* C5H5AgO4 (P2_1, monoclinic): r²SCAN+rVV10 electron mass (along b) 5.3 m_e, electron mass (at 13° from the normal to the bc plane) 9.6 m_e, electron mass (at 13° from c) 14 m_e
* Zr3Br2Cl4 (P3m1): r²SCAN+rVV10 electron mass (in the ab plane) 0.77 m_e, electron mass (along c) 0.94 m_e
* MgAlO(AsO4) (C2/c, monoclinic): r2SCAN meta-GGA electron mass (along b) 0.42 m_e, electron mass (at 7° from the normal to the bc plane) 0.45 m_e, electron mass (at 7° from c) 0.49 m_e
* Li2SrCdCl6 (C2/c, monoclinic): r²SCAN+rVV10 electron mass (at 2° from [10−1]) 0.54 m_e, electron mass (along b) 0.72 m_e, electron mass (at 25° from the normal to the ab plane) 0.74 m_e
* KAuPaTe3 (Cmcm, orthorhombic): r²SCAN+rVV10 electron mass (along a) 2.6 m_e, electron mass (along b) 13 m_e, electron mass (along c) 26 m_e
* Li6BiSb (R-3m, rhombohedral): r2SCAN meta-GGA electron mass (in the ab plane) 0.35 m_e, electron mass (along c) 0.34 m_e
* Pb2CuO2BrCl (Cm, monoclinic): r²SCAN+rVV10 electron mass (at 20° from c) 1.3 m_e, electron mass (along b) 1.5 m_e, electron mass (at 20° from the normal to the bc plane) 5.1 m_e
* KCu2IBr2 (P2_1/m, monoclinic): r²SCAN+rVV10 electron mass (at 9° from a) 0.32 m_e, electron mass (at 9° from the normal to the ab plane) 0.41 m_e, electron mass (along b) 0.42 m_e